| Compound | Symmetry | System | Method | Work function [eV] |
|---|---|---|---|---|
| Mg$_3$ZnIn$_2$ | P4/mmm, tetragonal | (100) slab, outermost layer Zn (out of ZnIn$_2$), subsurface 2 Mg (out of 3 Mg) and ZnIn$_2$ | DFT (r2SCAN) | 4.01 |
| CaAg | Cmcm, orthorhombic | (110) slab, outermost layer Ag, subsurface Ca | DFT (r2SCAN) | 3.44 |
| AuSn$_4$ | I4$_1$/a, tetragonal | (001) slab, outermost layer half a layer of Au, subsurface 2 Sn | DFT (r2SCAN) | 4.16 |
| intermetallic PrCo₂In (100) | Pmma | outermost layer PrCoIn, subsurface Co | DFT (r2SCAN) | 3.39 |
| CaSc4Rh5 | P4/mmm | (101) surface, ending in ScRh over ScRh and CaRh | DFT (r2SCAN) | 3.26 |
| FePt$_5$ | Cmmm, orthorhombic | (010) slab, outermost layer 2 Pt, subsurface FePt | DFT (r2SCAN) | 5.36 |
| YMg5Rh | Cmcm | (100) surface, ending in YMg5Rh over YMg5Rh | DFT (r2SCAN) | 3.57 |
| Ti3Cu3O | Fd-3m | (110) surface, ending in Cu over 2 Ti | DFT (r2SCAN) | 3.82 |